First-principles data

orthorhombic C₄H₄CdN₁₀ (space group Pbcn, no. 60), for T = 300 K; r2SCAN+rVV10; heat capacity weighted anharmonic linewidth percent of frequency: 2.5
Ag4SiO4 (space group P42/n), at 300 K; DFT (r2SCAN); heat capacity weighted anharmonic linewidth percent of frequency: 4.4